Calculated properties

Calculations on the La_Ti substitution in the TiN(001)/amorphous HfO₂/TiN(001) sandwich containing 5.2 extra O per nm² (1.2 Å from the outermost electrode layer at interface 1, site with 5 N + 1 O nearest neighbours, areal density 8.6×10¹³ cm⁻²) with hybrid DFT (HSE06) (remark: one site in one model; includes a wider rearrangement of the stack; only its sign was checked against measurements) yield a Δφ_bn (positive if EWF rises) of 0.14 eV.

Calculations on interstitial O in a stack of amorphous HfO2 and amorphous SiO2 between TiN(001) electrodes with 1.7 more O per nm² (4.2 Å from the electrode's outer plane at interface 1 (with the amorphous HfO2), in the amorphous HfO2, 8.6×10¹³ per cm²) with DFT (r2SCAN) (remark: one site in one model; the defect moves or rebonds away from this site; includes a wider rearrangement of the stack; another form of the defect shifts it differently; only its sign was checked against measurements) yield a Δφ_bn (positive if EWF rises) of 0.18 eV.

With hybrid DFT (HSE06), we obtain for substitutional Hf on the Mo site in the Mo(110)/amorphous Al₂O₃/Mo(110) stack with 6.2 extra O atoms per nm² (interface 1, electrode-side interfacial plane, coordination 6 Mo + 3 O, 8.9×10^13 cm^-2) (remark: one site in one model; only its sign was checked against measurements) a Δφ_bn (positive if EWF rises) of -0.03 eV.

Calculations on N interstitial in a TiN(001)/amorphous ZrO₂/TiN(001) stack containing 5.2 additional O per nm² (0.9 Å from the outermost electrode layer at interface 1, areal density 8.6×10¹³ cm⁻²) with hybrid DFT (HSE06) (remark: one site in one model; only its sign was checked against measurements) yield a Δφ_bn (positive if EWF rises) of -0.07 eV.